With r2SCAN+rVV10, we obtain for the etch step (*O)SiF3 + CF4(g) → *OCF3 + SiF4(g) (CF4 breaking the last Si-O back bond; once the site has reacted with 1 HF) on a-SiO<sub>2</sub> with 4.1 F atoms/nm² (at the Si atom initially coordinated to three F at 1.56, 1.57 and 1.57 Å and one O at 1.61 Å, breaking the 1.61 Å bond, 1.45 nm² supercell) (remark: one patch of a glass that a learned potential made; one site of one small amorphous model; the surface is metastable, as it has a lower form) a Si-F distance at the transition state (a bond that the reaction forms) of 1.70 Å, a O-C distance at the transition state (a bond that the reaction forms) of 2.45 Å, a F-C distance at the transition state (a bond that the reaction breaks) of 2.41 Å and a Si-O distance at the transition state (a bond that the reaction breaks) of 1.71 Å.

With r2SCAN+rVV10, we obtain for the etch step (*N)2SiF2 + HF(g) → (*N)SiF3 + *NH (HF breaking the Si-N back bond; once the site has reacted with 1 HF) on amorphous Si<sub>3</sub>N<sub>4</sub> terminated with 4.3 F atoms and 4.3 NH groups per nm² (reacting Si: initial d(Si-F) = 1.58, 1.58 Å, d(Si-N) = 1.72, 1.74 Å, 1.72 Å bond broken, 1.16 nm² supercell) (remark: one patch of a glass that a learned potential made; one site of one small amorphous model; the surface is metastable, as it has a lower form) a Si-F distance at the transition state (a bond that the reaction forms) of 2.01 Å, a N-H distance at the transition state (a bond that the reaction forms) of 1.26 Å, a F-H distance at the transition state (a bond that the reaction breaks) of 1.18 Å, a Si-N distance at the transition state (a bond that the reaction breaks) of 1.86 Å and a lower bound on the transition state's imaginary frequency of 735 cm-1.

Calculations on the etch step (*NH)(*O)SiF2 + HF(g) → (*O)SiF3···*NH2 (HF adding across the Si-N back bond; once the site has reacted with 1 HF) on a-Si<sub>2</sub>N<sub>2</sub>O slab carrying 1.7 NH<sub>2</sub>, 3.4 OH and 3.4 NH per nm² of surface (reactant geometry at the Si center: r(Si-F) = 1.58, 1.60 Å, r(Si-O) = 1.62 Å, r(Si-N) = 1.68 Å, in-plane cell area 1.18 nm²) with r2SCAN+rVV10 (remark: one patch of a glass that a learned potential made; one site of one small amorphous model; the surface is metastable, as it has a lower form) yield a Si-F distance at the transition state (a bond that the reaction forms) of 2.18 Å, a N-H distance at the transition state (a bond that the reaction forms) of 1.30 Å, a F-H distance at the transition state (a bond that the reaction breaks) of 1.13 Å and a lower bound on the transition state's imaginary frequency of 537 cm-1.

Calculations on the etch step (*GeF)(*Si)2SiF + HF(g) → (*GeF)(*Si)SiF2 + *SiH (HF breaking the Si-Si back bond) on Si0.5Ge0.5(100)-(2×1), with one F on each dimer atom (at the Si that starts bonded to F at 1.60, Si at 2.35, Si at 2.36 and Ge at 2.47 Å, whose 2.36 Å bond breaks, 1.22 nm² cell) with r2SCAN+rVV10 (remark: one random arrangement of the alloy) yield a Si-F distance at the transition state (a bond that the reaction forms) of 1.86 Å, a Si-H distance at the transition state (a bond that the reaction forms) of 2.00 Å, a F-H distance at the transition state (a bond that the reaction breaks) of 1.04 Å, a Si-Si distance at the transition state (a bond that the reaction breaks) of 2.81 Å and a lower bound on the transition state's imaginary frequency of 459 cm-1.

Calculations on the etch step (*Si)2(*SiF)SiF + HF(g) → (*Si)2SiF2 + *SiHF (HF breaking the Si-Si dimer bond; biaxially strained by -2%) on silicon (100) surface in the 2×1 reconstruction with one fluorine atom at each end of every dimer (1.14 nm² surface cell) with r2SCAN+rVV10 yield a Si-F distance at the transition state (a bond that the reaction forms) of 1.95 Å, a Si-H distance at the transition state (a bond that the reaction forms) of 2.09 Å, a F-H distance at the transition state (a bond that the reaction breaks) of 1.01 Å, a Si-Si distance at the transition state (a bond that the reaction breaks) of 2.94 Å and a lower bound on the transition state's imaginary frequency of 399 cm-1.